Calculated properties

Compound	Symmetry	System	Method	Result
beta-SeO2	-	temperature: 300	Boltzmann equation in PET-MAD, on a structure that the potential relaxed and DFT didn't	κC/(κP + κC) at room temperature (phonon BTE, ML potential) 14 %; τ_4ph⁻¹/τ_tot⁻¹ for heat-carrying phonons at room temperature (machine-learned potential, Boltzmann equation) 18 %; MLIP-BTE mean free path Λ50 at 50% thermal conductivity accumulation at room temperature 2.6 nm
Sr3Fe2O5	Immm	-	hybrid DFT (HSE06)	Eg (HSE06) 2.23 eV
NbSiB	Cmcm	-	r2SCAN+rVV10	E_f -0.51 eV/atom
HfTiBi	I4/mmm	-	DFT (r2SCAN)	ρ_calc 11.13 g/cm³; ΔE vs. competing phases 46 meV atom⁻¹; atomization energy per atom 4.63 eV/atom; density of states at the Fermi energy 0.53 per eV per atom
RuTc(PO4)3	R-3	-	DFT (r2SCAN)	maximum local magnetic moment 1.64 μB; magnetization 0.00 T; energy of the lowest non-ferromagnetic order relative to the ferromagnetic state -81.3 meV per magnetic atom
Mn2FeCo2Ge	P-3m1	-	DFT (r2SCAN)	average volume per atom 11.6 Å³ per atom
NbBi2	I4/mcm	-	DFT (r2SCAN)	ρ_calc 11.44 g/cm³; atomization energy per atom 3.58 eV/atom; density of states at the Fermi energy 0.70 per eV per atom
K2InBi	Ibca	-	DFT (r2SCAN)	average volume per atom 39.8 Å³ per atom